DFT results

- free-standing (001) slab of monoclinic (P21/c) Hf0.5Zr0.5O2 with 6 cation layers, layer-ordered Hf/Zr, (2×1) surface cell, no adsorbates, 1 Ba on Hf sites with 1 O vacancy per 53 Å² cell, dopants in the first cation layer on the face with the lower pre-doping vacuum level: r²SCAN+rVV10 (remark: not checked against measurements; includes a lasting rearrangement of the host; the k-mesh can miss a band edge) IP (face with the higher vacuum level prior to doping) 7.94 eV, ionisation energy at the face with the lower vacuum level before doping 5.69 eV, EA, face with the higher undoped vacuum level 4.24 eV, electron affinity at the face with the lower pre-doping vacuum level 1.99 eV, calculated energy gap (counting any surface states) 3.7 eV
- free-standing (001) slab of monoclinic (P21/c) Hf0.5Zr0.5O2 with 6 cation layers, Hf and Zr in alternate planes, 2×1 cell, bare, doped with 1 Y for Hf and 1 interstitial H per 53 Å² cell, dopants in the middle layers: r²SCAN+rVV10 (remark: not checked against measurements; the k-mesh can miss a band edge) IP (face with the higher vacuum level prior to doping) 7.52 eV, ionisation energy at the face with the lower vacuum level before doping 7.33 eV, EA, face with the higher undoped vacuum level 3.58 eV, electron affinity at the face with the lower pre-doping vacuum level 3.39 eV, calculated energy gap (counting any surface states) 3.9 eV
- isolated slab with 3 metal-atom layers built from bulk non-polar Pbcn ZrO2 in the (111) orientation, pristine surface, indexed using lattice parameters 5.0, 5.6 and 5.2 Å: r²SCAN+rVV10 (remark: the same calculation in HSE06 missed its lab check; the Pbcn crystal isn't quite a minimum; it may have no barrier to the lower form; only metastable; the k-mesh can miss a band edge) bulk-based ionization potential (IP) of the surface with higher E_vac 7.67 eV, ionization energy from the bulk VBM at the surface with the lower vacuum level 7.22 eV
- a free-standing (001) film of 6 cation layers cut from tetragonal (P42/nmc) HfO2, indexed on a 3.6 × 3.6 × 5.2 Å cell, with 4 H2O taken up on each face per 25 Å² cell: HSE06 on r²SCAN+rVV10 geometries (remark: not checked against measurements; it may have no barrier to the lower form; some molecules are loosely bound and turn easily; sensitive to the arrangement of H; only metastable; the k-mesh can miss a band edge) ionization energy averaged over both surfaces 8.18 eV, mean of the top- and bottom-surface EAs 2.00 eV, calculated energy gap (counting any surface states) 6.2 eV
- free-standing slab model of the anatase (I41/amd) TiO2 (100) surface containing 8 cation layers, 2×1 supercell (72 Å²), on top and bottom faces alike 2 sets each of 3 O replaced by 2 N: one-shot HSE06 on r²SCAN+rVV10 orbitals and geometries (remark: not checked against measurements; the k-mesh can miss a band edge) ionization energy averaged over both surfaces 6.63 eV
- free-standing (111) slab of monoclinic (P21/c) ZrO2 with 6 cation layers, unpassivated, 1 Si on Zr sites per 49 Å² surface cell, dopants in the subsurface cation layer: r²SCAN+rVV10 (remark: not checked against measurements; the k-mesh can miss a band edge) E_vac − E_VBM at the surface closest to the dopants 6.84 eV, energy from the valence band maximum to the vacuum level at the far face 6.86 eV, electron affinity (E_vac − E_C), near-dopant face 2.80 eV, E_vac − E_CBM at the far surface 2.82 eV, calculated energy gap (counting any surface states) 4.0 eV
- (10-10)-cut slab of B4 (wurtzite, P63mc) ZnO with 6 cationic layers and vacuum on both sides, 2×1 lateral cell (34 Å²), no adsorbates, 1 substitutional Ca at Zn sites, dopants in the subsurface cation layer: r²SCAN+rVV10 (remark: not checked against measurements; the k-mesh can miss a band edge) E_vac − E_VBM at the surface closest to the dopants 6.06 eV, energy from the valence band maximum to the vacuum level at the far face 5.86 eV, electron affinity (E_vac − E_C), near-dopant face 4.96 eV, E_vac − E_CBM at the far surface 4.75 eV, calculated energy gap (counting any surface states) 1.1 eV
- a free-standing (111) film of 6 cation layers cut from monoclinic (P21/c) ZrO2, bare, doped with 2 Y for Zr and 1 O vacancy per 49 Å² cell, dopants in the middle layers: r²SCAN+rVV10 (remark: not checked against measurements; the k-mesh can miss a band edge) higher of the two faces' vacuum levels minus the valence band edge energy 7.11 eV, IP (surface with the lower vacuum level) 6.86 eV, E_EA on the high-vacuum-level side of the film 3.16 eV, E_vac − E_CBM on the side where the vacuum level is lower 2.91 eV, calculated energy gap (counting any surface states) 4.0 eV
- a free-standing (100) film of 6 cation layers cut from non-polar orthorhombic (Pbcn) Hf0.5Zr0.5O2, indexed on a 4.9 × 5.7 × 5.2 Å cell, Hf and Zr in alternate planes, with 1 × (O replaced by NH) on each face per 30 Å² cell: r²SCAN+rVV10 (remark: not checked against measurements; it may have no barrier to the lower form; sensitive to the arrangement of H; only metastable; the k-mesh can miss a band edge) ionization energy averaged over both surfaces 6.14 eV, mean of the top- and bottom-surface EAs 2.24 eV, calculated energy gap (counting any surface states) 3.9 eV
- a free-standing (111) film of 6 cation layers cut from polar orthorhombic (Pca21) Hf0.5Zr0.5O2, polar axis c, Hf and Zr in alternate planes, with 1 × (OH⁻ added on the positive face and H⁺ added on the negative face), doped with 2 La for Hf and 1 O vacancy per 45 Å² cell, dopants in the middle layers: r²SCAN+rVV10 (remark: not checked against measurements; the doped film is only metastable; sensitive to the arrangement of H; the k-mesh can miss a band edge) ionization energy (IE) of the surface toward which the polarization points 6.59 eV, ionisation potential at the negatively polarised face 5.94 eV, χ (P⁺ surface) 2.55 eV, electron affinity (negative polarization face) 1.91 eV, calculated energy gap (counting any surface states) 4.0 eV
- a free-standing (010) film of 6 cation layers cut from polar orthorhombic (Pca21) HfO2, polar axis c, 2×1 cell, bare, doped with 1 Si for Hf per 53 Å² cell, dopants in the second cation layer at the face with the higher vacuum level before doping: r²SCAN+rVV10 (remark: not checked against measurements; the k-mesh can miss a band edge) IP (face with the higher vacuum level prior to doping) 7.86 eV, ionisation energy at the face with the lower vacuum level before doping 8.11 eV, EA, face with the higher undoped vacuum level 3.57 eV, electron affinity at the face with the lower pre-doping vacuum level 3.81 eV, calculated energy gap (counting any surface states) 4.3 eV
- isolated Al2O3(001) slab of 6 cation layers built from the θ phase (C2/m), indexed with a = 11.8 Å, b = 2.9 Å, c = 5.6 Å, clean slab biaxially strained by -2%: r²SCAN+rVV10 (remark: not checked against measurements; the k-mesh can miss a band edge) ionization energy averaged over both surfaces 8.73 eV, mean of the top- and bottom-surface EAs 4.72 eV, calculated energy gap (counting any surface states) 4.0 eV
- c-CeO2(100) (fluorite, Fm-3m, free-standing slab, 6 cation layers), NH-for-O exchange at a coverage of 1 per 29 Å² on each surface: r²SCAN+rVV10 (remark: the same calculation in HSE06 missed its lab check; sensitive to the arrangement of H; the k-mesh can miss a band edge) mean bulk-based ionization potential (IP) of the top and bottom surfaces 6.86 eV
- a free-standing (101) film of 6 cation layers cut from tetragonal (P42/nmc) ZrO2, indexed on a 3.6 × 3.6 × 5.2 Å cell, bare, doped with 2 In for Zr and 1 O vacancy per 45 Å² cell, dopants in the outermost cation layer: r²SCAN+rVV10 (remark: not checked against measurements; the k-mesh can miss a band edge) E_vac − E_VBM at the surface closest to the dopants 6.91 eV, energy from the valence band maximum to the vacuum level at the far face 7.00 eV, electron affinity (E_vac − E_C), near-dopant face 3.02 eV, E_vac − E_CBM at the far surface 3.11 eV, calculated energy gap (counting any surface states) 3.9 eV
- free-standing α-PbO2-type (Pbcn) GeO2(001) slab with 6 cation layers, indices based on a 4.3 × 5.3 × 4.8 Å unit cell, 2×1 supercell, coverage of 2 H2O per 46 Å² on each side: one-shot HSE06 on r²SCAN+rVV10 orbitals and geometries (remark: this method missed its lab check; sensitive to the arrangement of H; the k-mesh can miss a band edge) mean bulk-based ionization potential (IP) of the top and bottom surfaces 8.46 eV